DFT results

ferroelectric orthorhombic ZrO2, Ge atom occupying a Zr lattice site (GeZr); DD-RSH-CAM (remark: a further charge may be stable); lowest charge state that is stable: -2 e
WSi2 (I4/mmm), freestanding [001]-oriented nanowire, 1.28 nm in diameter,, 75 atoms per repeat, as W25Si50; RPBE on rescaled r²SCAN geometries (remark: this method missed its lab check on elements' work functions); workfunction ϕ: 4.32 eV
AA-stacked bilayer 1T-SnS2, sites lettered from the bottom, anions in capitals; optB86b-vdW (remark: not checked against measurements); valence-band maximum (VBM) vs. vacuum above the slab: -6.861 eV; energy of the conduction band bottom with the top-side vacuum level set to zero: -5.430 eV
Mo(NMe2)4 adsorbed on amorphous Al2O3 with 7.2 OH per nm², coverage 0.90 per nm², intact; r²SCAN+rVV10 (remark: one small patch, and a learned potential made the glass; the surface is metastable, as it has a lower form; at best metastable, as a reacted form is lower in r2SCAN+rVV10); E_def,surf: 0.99 eV; ΔE_def of the adsorbate: 1.30 eV; interaction energy of the strained adsorbate and surface in the distortion/interaction analysis: -3.73 eV; nonlocal vdW term of the adsorption energy: -0.86 eV
S-site Br in free-standing 2H-WS2 single layer; r²SCAN+rVV10 (remark: such values missed their lab check); ε(+1/0) − Ev: 1.27 eV; Ec − ε(+1/0): 0.70 eV; (+1/0) charge transition level relative to the vacuum level: -4.68 eV; ε(0/−1) − Ev: 2.14 eV; Ec − ε(0/−1): -0.16 eV; (0/-1) charge transition level relative to the vacuum level: -3.82 eV
wurtzite-type AlN with beryllium substituted on 25% and tin on 25% of the cation sites, stress-free, one quasi-random Al24Be12Sn12N48 cell; PBEsol (remark: the same calculation in r2SCAN+rVV10 missed its lab check); k_t²: 7.0 %
ZnInGaO4 (R3m), Mn atom occupying an In lattice site (MnIn); DD-RSH-CAM (remark: this charge state isn't settled); d_min(Mn–O), q = -1: 2.22 Å; Mn displacement from the ideal lattice site, charge state -1: 0.01 Å
diamond cubic Si (Fd-3m), interstitial Mo, net spin 1 μB at charge +1 and 0 μB at charge 0; HSE06 (remark: such values missed their lab check); full width at half maximum of the emission band at 0 K for electron capture at charge +1: 0.11 eV; emission linewidth at 0 K for hole capture by the 0 charge state: 0.11 eV
surface reaction SiH(CH3)3_ads → Si(CH3)3_ads + H_ads on single-crystal Mo(110); r²SCAN+rVV10//rev-vdW-DF2 (remark: the same calculation in rev-vdW-DF2 missed its lab check; the path may rise further; it probably has a faster way to split; only an estimate, as no saddle converged); activation energy from the adsorbed reactant: 0.15 eV; saddle-point energy with respect to the gaseous reactant: -0.40 eV
wurtzite AlN (P63mc), vacancy of Al, net spin 2 μB at charge +1 and 3 μB at charge 0; DD-r²SCAN (remark: may be a broken-symmetry spin state); total mass-weighted distortion ΔQ (+1/0): 1.02 amu^½ Å; largest atomic displacement between the +1 and 0 charge states: 0.10 Å
gaseous CCl2, name: dichloromethylene; B2GP-PLYP-D3(BJ)//ωB97X-D3(BJ) (remark: not checked against measurements); EA_v: 1.23 eV; vertical detachment energy (VDE) of the anion: 1.99 eV
gaseous Ir(cod), name: (1,5-cyclooctadiene)iridium; r²SCAN-D4//ωB97X-D3(BJ) (remark: not checked against measurements); vertical IP: 5.88 eV; adiabatic ionisation energy: 5.81 eV; EA_v: 0.46 eV; adiabatic electron affinity: 0.56 eV; vertical detachment energy (VDE) of the anion: 0.61 eV
the reaction NH2* → NH* + H* on Ru/Si-terminated CsCl-type RuSi(110); r²SCAN+rVV10//rev-vdW-DF2 (remark: the same calculation in rev-vdW-DF2 missed its lab check); activation energy from the adsorbed reactant: 0.97 eV
BaPd (Cmcm), r2SCAN structure, axes a < c < b; LAK; ballistic conductance per unit area across the (111) plane: 0.0823 ×10¹⁵ S/m²
α-quartz SiO2(0001) with 9.7 geminal silanols per nm², etch step (*O)2SiF2 + COF2(g) → (*O)SiF3 + *OCOF (COF2 breaking the Si-O back bond), 1.44 nm² cell; r²SCAN+rVV10; zero-point energy term ΔZPE in the reaction barrier from the adsorbed state: 0.01 eV; ZPE(TS) − ZPE(separated reactants): 0.04 eV; ΔZPE_ads (before reaction): 0.03 eV; ΔE_ZPE for forming the product from the separated reactants: 0.06 eV
substrate-free Hf0.5Zr0.5O2 film 5 cation layers thick, cut parallel to the (011) plane of the antipolar Pbca crystal, indexed on a 10.0 × 5.2 × 5.1 Å cell, Hf and Zr in alternate planes, bare; one-shot HSE06 on r²SCAN+rVV10 orbitals and geometries (remark: not checked against measurements); energy of the uncleaved crystal above the bulk monoclinic phase (space group P21/c): 54.8 meV per cation
β-Si3N4 (P63/m), B on Si's site next to B on Si's site, in its lowest form at each charge; DD-r²SCAN (remark: the pair may not be bound; its two charges lie on unlike sites or axes; not checked against measurements); ε(−1/−2) − Ev: 2.56 eV; pressure coefficient of the (-1/-2) charge transition level with respect to the valence band edge: -2 meV/GPa; pressure derivative of the (-1/-2) level depth below the conduction-band minimum: 16 meV/GPa
uncharged aqueous species [Cu(C3H6NO2)(H2O)], T-shaped, singlet, ligand bound by 1 amine N and 1 carboxyl O; ligand, in any protonation state: β-alaninate; B3LYP-D4/C-PCM with no outer waters; O–H distance for the bond involving the most positive hydrogen atom: 0.971 Å; vibrational zero-point energy: 322.5 kJ mol⁻¹; CN(Cu): 3
Ge diffusion along the Σ5(310)[001] STGB in fcc Cu; RPBE (remark: the same calculation in r2SCAN missed its lab check); E_segr vs the solute in its ground-state site in bulk Cu (<0 = bound): -0.32 eV
gas-phase reaction SiH3(NEt2) → SiH(NEt2) + H2; CCSD(T)//PBE0-D3(BJ) (remark: the same calculation in ωB97M-V missed its lab check); one-step activation enthalpy at 298 K: 252.6 kJ mol⁻¹
Si–N bond cleavage in the silicon nitride cluster model Si(NH2)2F-NHSiH3 by HF with H3PO4 in aqueous solution, 3 further explicit waters, etchant at 1 mol/L, its parts already together, associative path; ωB97M-V/C-PCM//B3LYP-D4 (remark: this method missed its lab check); G_rel of the 4th TS (2 hydrogen transfers, 25 °C, zero at separated reactants): -59.8 kJ mol⁻¹; Gibbs free energy change from the separated reactants to the fourth intermediate (an adduct) at 25 °C: -100.2 kJ mol⁻¹; free-energy difference at 25 °C (fifth transition state, with Si–N cleavage, minus separated reactants): -65.1 kJ mol⁻¹; ΔG of the product complex vs. separated reactants (25 °C): -80.9 kJ mol⁻¹
Al substituting for Hf at the 180° domain wall on (100) in ferroelectric orthorhombic (Pca2_1) HfO2, with the tetragonal pattern kept and the polar layers in register, charge -1, defect at (0, 0, 0) of the non-polar parent's cell, one defect per 51 Å² of wall, wall moving with oxygen staying in its cation tetrahedron; PBEsol on r²SCAN+rVV10 geometries (remark: not checked against measurements; depends on the cell's width); domain-wall motion barrier without the defect, for the same wall area: 0.321 eV
perovskite (SrTiO3)_8 containing 2 substitutional Ca at Sr positions, one quasi-random cell, stress-free, space group Pmm2, pseudocubic axes a ≤ b ≤ c, single domain at 0 K and fixed strain; LDA (remark: the same calculation in r2SCAN+rVV10 missed its lab check; the perovskite cell's tilts and polarity may come from its cation order; the cell is polar, so this may be a frozen ferroelectric's response; omits the quantum motion that keeps real SrTiO3 non-polar); average static dielectric constant: 244; a-axis static dielectric constant: 311; static permittivity in the b direction: 278; c-axis static κ: 143
the gas-phase ligand exchange Ni(tmeda)Cl2 + BH3 → NiH(tmeda)Cl + BH2Cl, tmeda: tetramethylethylenediamine; collision-limit rate theory on PW6B95-D3(BJ)//ωB97X-D3(BJ) (remark: not checked against measurements; no saddle was found, and the real rate may be far lower; a ground state's spin is unsure); log10 rate constant (upper bound, cm3 molecule-1 s-1, 100 °C, high-P limit): -18.0; log10 rate constant (upper bound, cm3 molecule-1 s-1, 200 °C, high-P limit): -15.9; log10 rate constant (upper bound, cm3 molecule-1 s-1, 300 °C, high-P limit): -14.5; log10 rate constant (upper bound, cm3 molecule-1 s-1, 400 °C, high-P limit): -13.5
beta-PdZn (P4/mmm); r²SCAN + SOC (remark: not checked against measurements); ballistic conductance per unit area across the (001) plane: 0.919 ×10¹⁵ S/m²; ballistic conductance per unit area across the (100) plane: 0.623 ×10¹⁵ S/m²; ballistic conductance per unit area across the (110) plane: 0.534 ×10¹⁵ S/m²; ballistic conductance per unit area across the (101) plane: 0.698 ×10¹⁵ S/m²; ballistic conductance per unit area across the (111) plane: 0.661 ×10¹⁵ S/m²; ballistic conductance per area, mean over all planes: 0.684 ×10¹⁵ S/m²
HfSn (P2_13), r2SCAN structure; PBEsol + Boltzmann transport with a constant mean free path (remark: the same calculation in r2SCAN missed its lab check; the lattice has imaginary phonons at 295 K in one or more functionals); initial slope dρ_H/dB of the ordinary Hall resistivity at 295 K (negative if electron-like): 2.16 ×10⁻¹⁰ m³/C
Ru (P6_3/mmc), freestanding [2-1-10]-oriented nanowire, 0.44 nm in diameter,, 3 atoms per repeat; r²SCAN (remark: not checked against measurements; magnetic here, unlike the bulk, perhaps spuriously); per-atom excess energy E_exc vs. bulk (0 K): 2.640 eV atom⁻¹; (E − E_bulk)/A at 0 K (A the nominal surface area): 3.41 J/m²
bare TiN(100) surface, ethanol adsorbed, 1.16 nm² cell; rev-vdW-DF2//r²SCAN+rVV10 (remark: not checked against measurements); adsorption energy for molecular (undissociated) adsorption, negative if favorable: -0.77 eV
Al (Fm-3m), cleavage through a sheet of Nb on Al sites in the (111) plane, 3.63 Nb per nm² or 1 per 4 primitive cells of the plane, neutral cell, cut between atomic planes 2.30 Å apart; r²SCAN (remark: not checked against measurements); W_sep(with Nb) − W_sep(pure) per Nb atom for rigid cleavage: 0.50 eV; critical cleavage stress σc for rigid separation: 15.4 GPa; peak traction change Δσ_max/σ_max,0 relative to the pure crystal: 13.0 %
HCl(ads) → Cl(ads) + H(ads) over Ir(111) at 5.8 nm⁻² CO precoverage, 1.03 nm² cell; rev-vdW-DF2 (remark: this method missed its lab check on clean surfaces' barriers; it binds differently on the clean surface); TS energy shift, covered minus clean surface, gas-referenced: 0.05 eV
wurtzite GaN (11-20) slab model (space group P63mc, 10 cation layers, no substrate), with 1 NH3 taken up on each face per 29 Å² cell; r²SCAN+rVV10 (remark: not checked against measurements; sensitive to the arrangement of H; the k-mesh can miss a band edge); electron affinity from the bulk CBM, averaged over both surfaces: 3.15 eV
gas-phase reaction GeH3(NEt2) → GeH2 + HNEt2; transition-state theory on PBE0-D3(BJ) (remark: not checked against measurements); log10(k∞/s⁻¹) at 200 °C: -9.3; log10(k∞/s⁻¹) at 300 °C: -5.3; log10(k∞/s⁻¹) at 400 °C: -2.5